Computed values

According to a test of r²SCAN+rVV10's magnetic order (no splitting calculated), 2H-NbS2 has an average altermagnetic splitting ⟨ΔE⟩ from HSE06 of 0.000 eV. At the a study of an altermagnet's splitting in HSE06 (with r²SCAN's k-mesh correction) level, LiFeO2 (Pnnm) (remark: from a coarse k-mesh) shows an average altermagnetic splitting ⟨ΔE⟩ from HSE06 of 0.161 eV. According to a test of r²SCAN's magnetic order (no splitting calculated), Mn2TlAsTe (P4/mmm) has an average altermagnetic splitting ⟨ΔE⟩ from HSE06 of 0.000 eV. At the a study of an altermagnet's splitting in HSE06 (with r²SCAN's k-mesh correction) level, CsFeOSe (Ima2) shows an average altermagnetic splitting ⟨ΔE⟩ from HSE06 of 0.063 eV. At the a test of r²SCAN+U+rVV10's magnetic order (no splitting calculated) level, Mn(OH)3 (P2_12_12_1) shows an average altermagnetic splitting ⟨ΔE⟩ from HSE06 of 0.000 eV. According to a study of an altermagnet's splitting in HSE06 (with r²SCAN+U+rVV10's k-mesh correction), Mn2OCl2 (Fddd) has an average altermagnetic splitting ⟨ΔE⟩ from HSE06 of 0.091 eV. At the a study of an altermagnet's splitting in HSE06 (with r²SCAN+rVV10's k-mesh correction) level, KMn2SbTe (I4mm) (remark: from a coarse k-mesh) shows an average altermagnetic splitting ⟨ΔE⟩ from HSE06 of 0.243 eV. According to a test of r²SCAN+U's magnetic order (no splitting calculated), Fe(SeO4)F (C2/c) has an average altermagnetic splitting ⟨ΔE⟩ from HSE06 of 0.000 eV. According to a test of r²SCAN's magnetic order (no splitting calculated), AgMnF4 (P21/c) has an average altermagnetic splitting ⟨ΔE⟩ from HSE06 of 0.000 eV. According to a study of an altermagnet's splitting in HSE06 (with r²SCAN+U's k-mesh correction), Co2(AsO4)F (I4_1/amd) has an average altermagnetic splitting ⟨ΔE⟩ from HSE06 of 0.066 eV. At the a test of r²SCAN+rVV10's magnetic order (no splitting calculated) level, K2CuMnCl6 (Pbam) shows an average altermagnetic splitting ⟨ΔE⟩ from HSE06 of 0.000 eV. At the a study of an altermagnet's splitting in HSE06 (with r²SCAN's k-mesh correction) level, CoFeO(AsO4) (C2/c) (remark: from a coarse k-mesh) shows an average altermagnetic splitting ⟨ΔE⟩ from HSE06 of 0.068 eV. At the a study of an altermagnet's splitting in HSE06 (with r²SCAN+U's k-mesh correction) level, CsMnCrF6 (Imma) (remark: from a coarse k-mesh) shows an average altermagnetic splitting ⟨ΔE⟩ from HSE06 of 0.028 eV. At the a study of an altermagnet's splitting in HSE06 (with r²SCAN+U's k-mesh correction) level, Ni2O(SO4) (I41/amd) shows an average altermagnetic splitting ⟨ΔE⟩ from HSE06 of 0.120 eV. According to a study of an altermagnet's splitting in HSE06 (with r²SCAN+U's k-mesh correction), Zn4Ni3O8 (I4/mmm) (remark: from a coarse k-mesh) has an average altermagnetic splitting ⟨ΔE⟩ from HSE06 of 0.036 eV. At the a study of an altermagnet's splitting in HSE06 (with r²SCAN's k-mesh correction) level, TcF4 (Fdd2) (remark: from a coarse k-mesh) shows an average altermagnetic splitting ⟨ΔE⟩ from HSE06 of 0.037 eV.